Task: estimate the PBE0-D3(BJ)//ωB97X-D3(BJ) result for the negative-ion formation pathway Te(SH) + e⁻ → SH⁻ + Te in the gas phase (remark: not checked against measurements).
Answer: thermochemical reaction threshold ΔE(0 K) 0.20 eV

Task: estimate the CCSD(T)//ωB97X-D3(BJ) result for electron-induced ion-pair dissociation of gaseous CH₂FCH₂F into CH₂F⁺ and CH₂F⁻ (parent molecule: 1,2-difluoroethane) (remark: not checked against measurements).
Answer: thermochemical reaction threshold ΔE(0 K) 12.72 eV

Task: estimate the B2GP-PLYP-D3(BJ)//ωB97X-D3(BJ) result for the gas-phase dissociative electron attachment e⁻ + HfCp(OMe)2 → HfCp(OMe)⁻ + OCH3 (remark: not checked against measurements; spin-contaminated).
Answer: thermochemical reaction threshold ΔE(0 K) 4.86 eV

Task: estimate the r²SCAN-D4//ωB97X-D3(BJ) result for the gas-phase ion-pair formation e⁻ + Hf(NMe2)(OH)2 → Hf(OH)2⁺ + NMe2⁻ + e⁻ (remark: not checked against measurements).
Answer: thermochemical reaction threshold ΔE(0 K) 9.83 eV